## orthorhombic (Pca2_1) ZrO₂(111) ferroelectric capacitor with Ru(0001) electrodes at zero bias, 6 cation planes thick, hcp Ru strained to fit the film, abrupt single-domain model, polarization counted from cubic fluorite, with 1/2 O removed and 1/2 F added for each outermost cation at its top interface, polarized away from the top interface
LDA on r²SCAN+rVV10 geometries results
remark: the same calculation in HSE06 missed its lab check
electron barrier Φe at the interface with negative bound polarization charge: 1.13 eV
Φn (P pointing toward the interface): 1.54 eV
hole Schottky barrier height with polarization pointing away from the interface: 2.64 eV
hole Schottky barrier height with polarization pointing toward the interface: 2.22 eV

## a shorted capacitor of polar (Pca21) Hf0.5Zr0.5O2 (111) between Pt(111) electrodes, 6 cation planes thick, ordered alloy, fcc Pt strained to fit the film, abrupt single-domain model, polarization counted from cubic fluorite, with Si in place of all the outermost cations at its top interface, polarized away from the top interface
HSE06 band edges on the r²SCAN+rVV10 line-up results
remark: this method missed its lab check; an electrode reconstructed; rough, as the potential in the film isn't linear; the film became distorted at an interface
electron barrier Φe at the interface with negative bound polarization charge: 3.96 eV
Φn (P pointing toward the interface): 2.89 eV
hole Schottky barrier height with polarization pointing away from the interface: 1.61 eV
hole Schottky barrier height with polarization pointing toward the interface: 2.68 eV

## a shorted capacitor of polar (Pca21) Hf0.5Zr0.5O2 (001) between Ti-ended TiN(111) electrodes, 8 cation planes thick, ordered alloy, rock-salt TiN strained to fit the film, abrupt single-domain model, polarization counted from cubic fluorite, with 1/2 O added for each outermost cation at its top interface, polarized away from the top interface
HSE06 band edges on the r²SCAN+rVV10 line-up results
remark: this method missed its lab check; the film became distorted at an interface
Φn (P pointing toward the interface): 0.81 eV

## (001)-oriented polar orthorhombic ZrO₂ (space group Pca2_1) between short-circuited titanium-terminated TiN(111) electrodes, 8 cation planes thick, rock-salt TiN strained to fit the film, abrupt single-domain model, polarization counted from cubic fluorite, with 1/2 O removed for each outermost cation at its top interface, polarized away from the top interface
spin-polarized r²SCAN+rVV10 on geometries relaxed without spin results
remark: the same calculation in HSE06 missed its lab check
electron barrier Φe at the interface with negative bound polarization charge: 0.83 eV
Φn (P pointing toward the interface): 0.59 eV
hole Schottky barrier height with polarization pointing away from the interface: 3.62 eV
hole Schottky barrier height with polarization pointing toward the interface: 3.86 eV

## wurtzite-type ZnO(0001) capacitor with N-terminated TiN(111) electrodes at zero bias, 8-cation-layer monodomain film, rock-salt TiN electrodes strained to match it
PBEsol with a finer k-mesh on r²SCAN+rVV10 geometries results
remark: the same calculation in HSE06 missed its lab check; an electrode reconstructed; an interface reacted; a band edge may be pinned at the Fermi level
electron barrier Φe at the interface with negative bound polarization charge: 0.36 eV
Φn (P pointing toward the interface): 0.06 eV
hole Schottky barrier height with polarization pointing away from the interface: 0.35 eV
hole Schottky barrier height with polarization pointing toward the interface: 0.65 eV

## a shorted capacitor of polar (Pca21) Hf0.5Zr0.5O2 (001) between Mo(110) electrodes, 8 cation planes thick, ordered alloy, bcc Mo strained to fit the film, abrupt single-domain model, polarization counted from cubic fluorite, with Mg in place of all the outermost cations and 1 O removed for each outermost cation at its top interface, polarized toward the top interface
HSE06 band edges on the r²SCAN+rVV10 line-up results
remark: this method missed its lab check; the film became distorted at an interface
electron barrier Φe at the interface with negative bound polarization charge: 2.11 eV
Φn (P pointing toward the interface): 2.73 eV
hole Schottky barrier height with polarization pointing away from the interface: 3.65 eV
hole Schottky barrier height with polarization pointing toward the interface: 3.04 eV

## short-circuited capacitor of (001)-oriented monoclinic Hf₀.₅Zr₀.₅O₂ (space group P21/c) with (110)-oriented iridium electrodes, 8 cation planes thick, ordered alloy, clamped to the polar phase's lattice, twofold axis a along the polar phase's long axis, fcc Ir strained to fit the film, abrupt single-domain model
PBEsol with a finer k-mesh on r²SCAN+rVV10 geometries results
remark: the same calculation in HSE06 missed its lab check
electron barrier height averaged over both interfaces: 1.78 eV
hole barrier height averaged over both interfaces: 2.04 eV

## orthorhombic (Pca2_1) Hf₀.₅Zr₀.₅O₂(001) ferroelectric capacitor with W(110) electrodes at zero bias, 8 cation planes, ordered alloy film, bcc W strained in-plane to the film, monodomain with abrupt interfaces, P from cubic fluorite, top electrode's first atomic layer swapped entirely for Ta, down-polarized (away from the top interface)
r²SCAN+rVV10 results
remark: the same calculation in HSE06 missed its lab check
electron barrier Φe at the interface with negative bound polarization charge: 1.37 eV
Φn (P pointing toward the interface): 2.04 eV
hole Schottky barrier height with polarization pointing away from the interface: 3.25 eV
hole Schottky barrier height with polarization pointing toward the interface: 2.59 eV

## polar tetragonal (P4mm) PbZr₀.₅Ti₀.₅O₃(001) slab between the (001) faces of two short-circuited copper electrodes, 16 cation planes thick, ending in (Zr,Ti)O2 below and PbO above, ordered alloy, fcc Cu strained to fit the film, single domain, polarized away from the top interface
HSE06 band edges on the r²SCAN+rVV10 line-up results
remark: this method missed its lab check; an interface reacted
electron barrier Φe at the interface with negative bound polarization charge: 1.23 eV
Φn (P pointing toward the interface): 0.62 eV
hole Schottky barrier height with polarization pointing away from the interface: 2.31 eV
hole Schottky barrier height with polarization pointing toward the interface: 2.91 eV

## (001)-oriented polar orthorhombic Hf₀.₅Zr₀.₅O₂ (space group Pca2_1) between short-circuited oxygen-terminated IrO₂(100) electrodes, 8 cation planes thick, ordered alloy, rutile IrO2 strained to fit the film, abrupt single-domain model, polarization counted from cubic fluorite, with 1/2 O added and 1/2 H added for each outermost cation at its top interface, polarized away from the top interface
RPBE on r²SCAN+rVV10 geometries results
remark: the same calculation in HSE06 missed its lab check
electron barrier Φe at the interface with negative bound polarization charge: 3.41 eV
Φn (P pointing toward the interface): 1.37 eV
hole Schottky barrier height with polarization pointing away from the interface: 0.75 eV
hole Schottky barrier height with polarization pointing toward the interface: 2.79 eV

## a shorted capacitor of wurtzite Al0.67Sc0.33N (0001) between Ti-ended TiN(111) electrodes, 8 cation planes thick, ordered alloy with zigzag chains of the rarer cation, rock-salt TiN strained to fit the film, abrupt single-domain model, with Mo in place of the metal of the electrode's first plane at its top interface, polarized away from the top interface
PBEsol with a finer k-mesh on r²SCAN+rVV10 geometries results
remark: the same calculation in HSE06 missed its lab check; the electrode is strained by up to 5.6%; an electrode reconstructed
electron barrier Φe at the interface with negative bound polarization charge: 0.67 eV
Φn (P pointing toward the interface): 1.42 eV
hole Schottky barrier height with polarization pointing away from the interface: 2.21 eV
hole Schottky barrier height with polarization pointing toward the interface: 1.46 eV

## a shorted capacitor of tetragonal (P4mm) PbTiO3 (001) between Ru-ended RuAl(001) electrodes, 16 cation planes thick, ending in TiO2 below and PbO above, CsCl-type RuAl strained to fit the film, abrupt single-domain model, polarized away from the top interface
TASK on r²SCAN+rVV10 geometries results
remark: the same calculation in HSE06 missed its lab check; the electrode is strained by up to 8.0%; carriers spilled into the film in r2SCAN+rVV10, so barriers and fields reflect a pinned band edge, not the interface
electron barrier Φe at the interface with negative bound polarization charge: 0.40 eV
Φn (P pointing toward the interface): -0.23 eV
hole Schottky barrier height with polarization pointing away from the interface: 2.13 eV
hole Schottky barrier height with polarization pointing toward the interface: 2.75 eV

## orthorhombic (Pca2_1) ZrO₂(001) ferroelectric capacitor with W(110) electrodes at zero bias, 8 cation planes thick, bcc W strained to fit the film, abrupt single-domain model, polarization counted from cubic fluorite, with 1/2 O removed for each outermost cation at its top interface, polarized away from the top interface
LDA on r²SCAN+rVV10 geometries results
remark: the same calculation in HSE06 missed its lab check
electron barrier Φe at the interface with negative bound polarization charge: 1.09 eV
Φn (P pointing toward the interface): 1.56 eV
hole Schottky barrier height with polarization pointing away from the interface: 2.72 eV
hole Schottky barrier height with polarization pointing toward the interface: 2.25 eV

## a shorted capacitor of tetragonal (P4mm) PbTiO3 (001) between Ni-ended NiAl(001) electrodes, 16 cation planes thick, ending in TiO2 below and PbO above, CsCl-type NiAl strained to fit the film, abrupt single-domain model, polarized away from the top interface
LDA on r²SCAN+rVV10 geometries results
remark: the same calculation in HSE06 missed its lab check; carriers spilled into the film in r2SCAN+rVV10, so barriers and fields reflect a pinned band edge, not the interface
electron barrier Φe at the interface with negative bound polarization charge: 0.73 eV
Φn (P pointing toward the interface): -0.44 eV
hole Schottky barrier height with polarization pointing away from the interface: 0.83 eV
hole Schottky barrier height with polarization pointing toward the interface: 2.00 eV

## a shorted capacitor of polar (Pca21) HfO2 (111) between Ru(0001) electrodes, 6 cation planes thick, hcp Ru strained to fit the film, abrupt single-domain model, polarization counted from cubic fluorite, with 1/2 N added for each outermost cation at its top interface, polarized away from the top interface
HSE06 band edges on the r²SCAN+rVV10 line-up results
remark: this method missed its lab check
electron barrier Φe at the interface with negative bound polarization charge: 2.91 eV
Φn (P pointing toward the interface): 2.74 eV
hole Schottky barrier height with polarization pointing away from the interface: 3.20 eV
hole Schottky barrier height with polarization pointing toward the interface: 3.37 eV

## a shorted capacitor of wurtzite Al0.67Sc0.33N (0001) between Mo(110) electrodes, 8 cation planes thick, ordered alloy with zigzag chains of the rarer cation, bcc Mo strained to fit the film, abrupt single-domain model, with Pt in place of the metal of the electrode's first plane at its top interface, polarized toward the top interface
RPBE on r²SCAN+rVV10 geometries results
remark: the same calculation in HSE06 missed its lab check; an electrode reconstructed
electron barrier Φe at the interface with negative bound polarization charge: 0.90 eV
Φn (P pointing toward the interface): 1.44 eV
hole Schottky barrier height with polarization pointing away from the interface: 2.12 eV
hole Schottky barrier height with polarization pointing toward the interface: 1.58 eV

## shorted metal/ferroelectric/metal capacitor with a tetragonal BaTiO₃ (001) film (space group P4mm) between a SrO-ended SrRuO₃(001) bottom contact and a Pt(001) top contact, TiO₂-ended film 17 cation planes thick, cubic perovskite SrRuO₃ and fcc Pt in-plane matched to the film, abrupt single-domain, down-polarized state reached by spontaneous switching from up
LDA on r²SCAN+rVV10 geometries results
remark: the same calculation in HSE06 missed its lab check; sensitive to spin; a band edge is near the Fermi level in r2SCAN+rVV10, so carriers may spill into the film
electron barrier Φe at the interface with negative bound polarization charge: 0.25 eV
Φn (P pointing toward the interface): -0.01 eV
hole Schottky barrier height with polarization pointing away from the interface: 1.53 eV
hole Schottky barrier height with polarization pointing toward the interface: 1.79 eV

## a shorted capacitor of wurtzite Al0.86B0.14N (0001) between Rh(111) electrodes, 8 cation planes thick, ordered alloy with zigzag chains of the rarer cation, fcc Rh strained to fit the film, abrupt single-domain model
PBEsol on r²SCAN+rVV10 geometries results
remark: the same calculation in HSE06 missed its lab check
electron barrier Φe at the interface with negative bound polarization charge: 3.19 eV
Φn (P pointing toward the interface): 2.39 eV
hole Schottky barrier height with polarization pointing away from the interface: 1.18 eV
hole Schottky barrier height with polarization pointing toward the interface: 1.98 eV

## a shorted capacitor of wurtzite Zn0.67Mg0.33O (0001) between Al-ended NiAl(001) electrodes, 8 cation planes thick, ordered alloy with zigzag chains of the rarer cation, CsCl-type NiAl strained to fit the film, single domain
PBEsol with a finer k-mesh on r²SCAN+rVV10 geometries results
remark: the same calculation in HSE06 missed its lab check; an interface reacted; sensitive to the k-mesh; carriers spilled into the film in r2SCAN+rVV10, so barriers and fields reflect a pinned band edge, not the interface
electron barrier Φe at the interface with negative bound polarization charge: -0.71 eV
Φn (P pointing toward the interface): -0.35 eV
hole Schottky barrier height with polarization pointing away from the interface: 2.32 eV
hole Schottky barrier height with polarization pointing toward the interface: 1.96 eV

## shorted MIM capacitor with a wurtzite AlN(0001) dielectric and Pt(111) electrodes, 8 cation planes thick, fcc Pt strained to fit the film, abrupt single-domain model, with 1/3 N added for each outermost cation at its top interface, polarized toward the top interface
LDA on r²SCAN+rVV10 geometries results
remark: the same calculation in HSE06 missed its lab check; an electrode reconstructed
electron barrier Φe at the interface with negative bound polarization charge: 3.09 eV
Φn (P pointing toward the interface): 2.64 eV
hole Schottky barrier height with polarization pointing away from the interface: 1.21 eV
hole Schottky barrier height with polarization pointing toward the interface: 1.66 eV

## WZ Zn₀.₆₇Mg₀.₃₃O(0001) between N-terminated WN(0001) plates with no voltage across them, thickness 8 cation layers, zigzag-chain ordering of the minority cation, WN in the NiAs structure strained to the film's in-plane lattice, single domain, abrupt interfaces
LDA on r²SCAN+rVV10 geometries results
remark: the same calculation in HSE06 missed its lab check; an electrode reconstructed; carriers spilled into the film in r2SCAN+rVV10, so barriers and fields reflect a pinned band edge, not the interface
electron barrier Φe at the interface with negative bound polarization charge: 1.78 eV
Φn (P pointing toward the interface): 1.23 eV
hole Schottky barrier height with polarization pointing away from the interface: -0.10 eV
hole Schottky barrier height with polarization pointing toward the interface: 0.46 eV

## a shorted capacitor of polar (Pca21) Hf0.5Zr0.5O2 (111) between Rh(111) electrodes, 10 cation planes thick, ordered alloy, fcc Rh strained to fit the film, abrupt single-domain model, polarization counted from cubic fluorite
HSE06 band edges on the r²SCAN+rVV10 line-up results
remark: this method missed its lab check
electron barrier Φe at the interface with negative bound polarization charge: 2.50 eV
Φn (P pointing toward the interface): 2.60 eV
hole Schottky barrier height with polarization pointing away from the interface: 3.25 eV
hole Schottky barrier height with polarization pointing toward the interface: 3.15 eV

## orthorhombic (Pca2_1) HfO₂(001) ferroelectric capacitor with W(110) electrodes at zero bias, 8 cation planes thick, bcc W strained to fit the film, abrupt single-domain model, polarization counted from cubic fluorite, with 1/2 H added for each outermost cation at its top interface, polarized toward the top interface
RPBE on r²SCAN+rVV10 geometries results
remark: the same calculation in HSE06 missed its lab check
electron barrier Φe at the interface with negative bound polarization charge: 1.71 eV
Φn (P pointing toward the interface): 2.03 eV
hole Schottky barrier height with polarization pointing away from the interface: 2.86 eV
hole Schottky barrier height with polarization pointing toward the interface: 2.54 eV